InP, Ga-for-P substitution, charge +3, spin 1/2, about Cs symmetry, nucleus: In with 4 P at 2.53 to 2.63 Å, 3.66 Å from the atom with the most spin, mean of 2 alike | HSE06 (remark: this charge is never the stable one; the isotropic part lacks core polarization) | A_iso(¹¹⁵In): 22.9 MHz | ¹¹⁵In dipolar hyperfine coupling T (A∥ = A_iso + 2T): 1.49 MHz
bixbyite In2O3 (Ia-3), Mg on In's site next to Ti on In's site, charge +1, spin 1/2, on the In site with 6 O at a mean 2.18 Å and the In site with 6 O at a mean 2.19 Å, about C1 symmetry, nucleus: In with 6 O at 2.10 to 2.48 Å, 4.6 Å from the atom with the most spin | r²SCAN on HSE06 geometries (remark: a lower, rearranged state exists; the isotropic part lacks core polarization) | A_iso(¹¹⁵In): -93.7 MHz | ¹¹⁵In dipolar hyperfine coupling T (A∥ = A_iso + 2T): 2.78 MHz